DFT results

Within PBE, ordered PtGe0.25Si0.75 (Pmc21, No. 26) (-1% uniaxial strain parallel to [010]) is found to have an energy relative to the unstrained structure of 0.864 meV/atom and a σ_uniaxial (tensile > 0) of -1.591 GPa.
Within r²SCAN, SrTiO3 (Amm2) (+1.5% uniaxial strain along [001]) is found to have an energy relative to the unstrained structure of 1.890 meV/atom and a σ_uniaxial (tensile > 0) of 3.340 GPa.
Within PET-OMAD-S (machine-learned potential), In2Ga3BN6 (P3m1, No. 156) is found to have a lowest optical-branch frequency at the BZ center (negative for an imaginary mode) of -73.85 cm⁻¹.
CsCdClI2 (Pmmm, No. 47) was studied in PBE, where its arithmetic mean of the Voigt and Reuss shear moduli equals 8.43 GPa, its polycrystalline Young's modulus (Hill) equals 21.95 GPa, its ν (Hill average) equals 0.302, its polycrystalline longitudinal sound velocity equals 2.563 km/s and its polycrystalline transverse sound velocity equals 1.366 km/s.